Simulation summary

N12 gives CaCuPd3Zn2 [Fmm2] a volume per atom of 15.8 Å³ per atom.
MACE-MPA-0+D3(BJ) (machine-learned potential) gives AlInS₃ [C2/m, No. 12] a B0 of 37 GPa.
BLYP+D3(BJ) gives a neutral Cd vacancy (site 1 of 2) in CdO₃Zn₂ [Pm, No. 6] (24-atom supercell, referenced to the pure elements) (remark: doubtful: it includes the strain energy of another functional's geometry) an E_f of 5.14 eV.
DFT (r2SCAN) predicts that Cu incorporated on the Ir sublattice in L10 IrV [P4/mmm, No. 123] (site fraction 1/16) has a density of states N(E) averaged over approximately EF ± 0.4 eV of 0.934 states/eV per atom.
vdW-DF2 gives CuF₆NiTl₂ [P4/mmm, No. 123] (remark: not the ground state; doubtful) a density of states N(E) averaged over approximately EF ± 0.4 eV of 0.186 states/eV per atom, a spin polarization near EF of 52.59 % and a largest local spin magnetic moment μ_spin of 1.647 μ_B.
hybrid DFT (HSE06) predicts that tetragonal scheelite BiVO4 [I41/a] has a calculated maximum bandgap in the neighbourhood of the Fermi energy of 3.411 eV and a calculated HOMO-LUMO energy gap ΔEHL of 3.411 eV.
hybrid DFT (HSE06) predicts that Al₂Sc (112̄0) [P6/mmm, No. 191] (13.4 Å thick) (remark: doubtful: it includes the strain energy of another functional's geometry) has a surface energy γ of 1.28 J/m2.
DD-RSH-CAM predicts that Ni substituting for B in BaBOF3 [P21/c] (1 in 8) has a calculated HOMO-LUMO energy gap ΔEHL of 8.287 eV, a M_tot per cell of 3 μ_B and a largest local spin magnetic moment μ_spin of 2.456 μ_B.